First-principles data

We ran DFT (PBEsol) on layered hexagonal (held flat) GaN with Y on 16.7% of the cation sites (stress-free, one quasi-random Ga40Y8N48 cell) (remark: not checked against measurements) and found that its a-axis lattice constant is 3.426 Å and its lattice constant c is 4.729 Å.

When wurtzite AlN with Hf on 6.25% of the cation sites and compensating vacancies on 2.08% of the cation sites ((0001) film at -3% biaxial strain, one quasi-random Al44Hf3N48 cell) is calculated with DFT (r2SCAN) (remark: not checked against measurements), the a-axis lattice constant is 3.048 Å and the lattice constant c is 5.095 Å.

We ran DFT (r2SCAN) on orthorhombic TiRuGe (space group Ima2) (axis convention c < a < b) and found that its cell parameter a is 7.188 Å, its lattice constant b is 11.317 Å and its lattice parameter c is 6.558 Å.

We ran DFT (PBEsol) on perovskite LaAlO3 ((001) film at +3% biaxial strain, space group Imma, pseudocubic axes a ≤ b) (remark: not checked against measurements) and found that its a-axis lattice constant is 3.893 Å, its lattice constant b is 3.893 Å, its lattice parameter c is 3.692 Å, its V_f.u. is 55.95 Å3 and its mean angle subtended at a shared anion by adjacent octahedral cations is 165.9 °.

We ran DFT (PBEsol) on Al-substituted rutile TiO2 (8-f.u. supercell, 2 Al_Ti, 1 oxygen vacancy) ((001) epilayer, +1% biaxial strain, most stable atomic arrangement identified, sp. gr. Cm, ideal rutile crystal axes chosen so that a ≤ b) (remark: not checked against measurements) and found that its a-axis lattice constant is 4.594 Å, its lattice constant b is 4.594 Å, its lattice parameter c is 2.930 Å, its V_f.u. is 30.90 Å3 and its maximum absolute deviation of the lattice angles α, β, γ from 90° is 1.9 °.

We ran DFT (PBEsol) on w-GaN:Lu with Lu at 33.3% of cation sites ((0001)-oriented film at +3% biaxial strain, single Ga32Lu16N48 special quasirandom structure) (remark: not checked against measurements) and found that its a-axis lattice constant is 3.460 Å and its lattice constant c is 5.090 Å.

When perovskite-phase SrTiO3 with 1 indium and 1 tantalum co-substituted for titanium in every 4 formula units (lowest-energy config. found, stress = 0, SG P1, pseudocubic a ≤ b ≤ c) is calculated with r2SCAN+rVV10 (remark: not checked against measurements), the a-axis lattice constant is 3.967 Å, the lattice constant b is 3.974 Å, the lattice parameter c is 3.995 Å, the V_f.u. is 62.98 Å3, the mean angle subtended at a shared anion by adjacent octahedral cations is 165.0 ° and the maximum absolute deviation of the lattice angles α, β, γ from 90° is 0.2 °.

We ran DFT (r2SCAN) on vacancy-compensated Sc-doped Pca2₁ ZrO2, Sc on 6.25% of cation sites and vacancies on 1.56% of O sites ((001)-oriented film at 0% biaxial strain, single Zr30Sc2O63 special quasirandom structure) (remark: not checked against measurements) and found that its a-axis lattice constant is 5.276 Å, its b is 5.071 Å and its lattice constant c is 5.107 Å.